Compound & Space group & Method & Cell volume per atom [Å3/atom] \\
\hline
Ba$_2$LiNaSb$_2$ & No. 189 & PBE+D3(BJ) & 32.7 \\